First-principles data

Crystal & Space group & Case & Theory & Remark & Result \\
\hline
the reaction hfac* + CH3CH2OH* → Hhfac* + CH3CH2O* on Ir(111) & - & Hhfac: hexafluoroacetylacetone (enol), hfac: hexafluoroacetylacetonate & harmonic transition-state theory on r2SCAN+rVV10//rev-vdW-DF2 & the same calculation in rev-vdW-DF2 missed its lab check on barriers & log10 of the backward rate constant in s⁻¹ (300 °C, per site at unit coverages) 13.0 \\
gas-phase ion-pair formation e⁻ + NEtMe2 → (CH3)2NCHCH3⁺ + H⁻ + e⁻ & - & parent molecule: ethyldimethylamine & CCSD(T)//ωB97X-D3(BJ) & not checked against measurements & thermochemical threshold energy at 0 K 8.26 eV \\
anatase cell of 8 TiO2 units with 1 Lu and 1 Ta occupying Ti positions & - & most stable configuration found, cell and ions fully relaxed, P2 symmetry, ideal anatase axes (a ≤ b), single-domain response at fixed strain, T = 0 K & DFT (PBEsol) & the same calculation in r2SCAN+rVV10 missed its lab check; functionals disagree over twofold along one direction; functionals disagree on whether it's polar; the cell is polar, so this may be a frozen ferroelectric's response & lowest principal static permittivity 22.1; middle principal static permittivity 62.8; highest principal static permittivity 75.0 \\
Zn substituting for B in free-standing single-layer h-BN & - & - & dielectric-dependent range-separated hybrid r2SCAN & such values missed their lab check & transition level above valence band (+1/0) 0.94 eV; transition level relative to the vacuum level (+1/0) -6.91 eV; transition level above valence band (0/-1) 3.02 eV; transition level relative to the vacuum level (0/-1) -4.83 eV \\
one copper atom on an unsupported 1H-WSe2 monolayer with two neighbouring columns of selenium removed & - & - & RPBE on r2SCAN+rVV10 geometries & the same calculation in r2SCAN+rVV10 missed its lab check & binding energy (at its deepest site, against the free atom, positive if bound) 2.32 eV; energy relative to the free atom (at the transition state for passing through) -0.77 eV; energy relative to an adatom on the pristine sheet (at its deepest site) -1.88 eV; energy relative to an adatom on the pristine sheet (at the transition state for passing through) -0.32 eV \\
NH2 adsorbed on TiN(111), with a full layer of NH in the places of the next N & - & coverage 1.08 per nm², intact & r2SCAN+rVV10 & an idealized termination; at best metastable, as a reacted form is lower in r2SCAN+rVV10; a bond of the surface opens & deformation energy of the surface 2.86 eV; deformation energy of the adsorbate 0.03 eV; interaction energy of the deformed adsorbate and surface -4.63 eV; nonlocal dispersion term of the adsorption energy 0.00 eV; zero-point energy change on adsorption 0.12 eV; highest harmonic wavenumber of the adsorbate 3617 cm-1 \\
parallel-aligned bilayer H-MoTe2 during the sliding transition from AbA-BcB to AbA-CaC & - & strain: -4% biaxial, stacking order: bottom → top, anions: uppercase & HSE06-D3(BJ) on r2SCAN+rVV10 geometries & not checked against measurements & change in the electrostatic potential step (vacuum above minus below) 64.2 mV; switchable 2D polarization (half the magnitude of the change in the vertical dipole per area) 0.284 pC/m \\
amorphous InGaZnO4 containing an O_i defect & - & site whose relaxed q = 0 state is a peroxy group, bonds in Å: first O to Ga 1.94 and In 2.21, second O to In 2.10 and Zn 2.17 & HISS & a learned potential made the glass; not checked against measurements, and a related check on crystals missed; a single hole may be bound too weakly; one site in one model & effective correlation energy U -1.11 eV \\
gas-phase ion-pair formation e⁻ + EtSH → CH3CH2S⁺ (rearranged) + H⁻ + e⁻ & - & parent molecule: ethanethiol & ωB97M-V//ωB97X-D3(BJ) & not checked against measurements & thermochemical threshold energy at 0 K 10.04 eV \\
wurtzite GaN with 4.17% Nd on the cation sublattice & - & cell relaxed to zero stress, single Ga46Nd2N48 SQS, all units switched together via the layered hexagonal phase & DFT (PBEsol) & the same calculation in r2SCAN+rVV10 missed its lab check; real films switch at far lower fields & intrinsic coercive field from the path's steepest slope (forward) 37.5 MV/cm; intrinsic coercive field from the path's steepest slope (backward) 37.5 MV/cm \\
m-hafnium oxide & - & F_{i}-Al_{Hf}, charge -1, spin 1/2, about C1 symmetry, nucleus: F with 3 Hf at 2.12 to 2.66 Å and 3 O at 2.36 to 2.42 Å, part of the defect, 2.36 Å from the atom with the most spin & hybrid DFT (HSE06) & this charge is never the stable one; in a test radical the isotropic part was over 25% off the all-electron value & isotropic ¹⁹F hyperfine coupling a -8.08 MHz; axial ¹⁹F hyperfine coupling b (A∥ = a + 2b) 2.95 MHz \\
Gd–Ge co-doped polar o-phase ZrO2 (Pca2_1) with Gd on 12.5% and Ge on 6.25% of cation sites, compensated by vacancies on 3.12% of O sites & - & zero stress, single Zr26Gd4Ge2O62 SQS, single domain, axis 1 ∥ long axis, axis 3 ∥ P (fluorite reference) & DFT-LDA & not checked against measurements; the polar phase is strongly distorted & piezoelectric constant e31 0.65 C/m²; piezoelectric constant e32 -0.63 C/m²; piezoelectric constant e15 0.18 C/m²; piezoelectric constant e24 0.77 C/m² \\
amorphous In-Ga-Zn oxide (In:Ga:Zn = 2:1:2) & - & In atom (bonded to 5 O; 2.82 Å from the defect) at an O vacancy (charge +2; the missing O was bonded to 2 In and 1 Zn; nearest metals In at 2.3 Å, In at 2.4 Å, Zn at 2.8 Å, In at 2.8 Å and In at 3.1 Å) & LAK on r2SCAN geometries & such values missed their lab check, which had only other elements; a learned potential made the glass & quadrupole coupling C_Q of ¹¹⁵In 126 MHz \\
clean Ru(0001) & - & inhibitor layer of butylphosphonic acid (bound by BuPO3H2 → PC4H10O3* + ½ H2), 1.57 nm² supercell & r2SCAN+rVV10 & this method missed its lab check on layers' densities and losses & reaction energy per added molecule (from 3.8 to 4.4 per nm²) -2.45 eV; reaction energy per added molecule (from 4.4 to 5.1 per nm²) -1.81 eV; reaction energy per added molecule (from 5.1 to 5.7 per nm²) -1.14 eV; reaction energy per added molecule (from 5.7 to 6.3 per nm²) 3.15 eV \\
aluminum nitride & P6_3mc & ordered Y-for-Al substitution (1 per 2 Al sites), B4 parent lattice, cell formula AlYN2, cell symmetry P3m1, total charge 0, complete (0001) planes of Y, [0001] tensile test under uniaxial stress conditions & DFT (r2SCAN) & - & volume change (at 1% tensile strain) 0.2 %; volume change (at 2.5% tensile strain) 0.7 %; volume change (at 5% tensile strain) 1.5 %; volume change (at 7.5% tensile strain) 2.5 %; volume change (at 10% tensile strain) 3.7 %; volume change (at 12.5% tensile strain) 5.2 % \\
polar orthorhombic ZrO2 (S.G. 29, Pca21), 6.25% O site vacancies, uncompensated & - & fully relaxed (zero stress), Zr32O60 supercell, single ferroelectric domain, Voigt axes 1 ∥ long lattice vector and 3 ∥ P counted from fluorite & DFT (r2SCAN) & not checked against measurements & piezoelectric constant d33 -5.8 pm/V; piezoelectric constant d31 -1.6 pm/V; piezoelectric constant d32 -2.4 pm/V; piezoelectric constant d15 -2.6 pm/V; piezoelectric constant d24 8.2 pm/V; piezoelectric constant d33,f of a clamped film (along c) -7.23 pm/V \\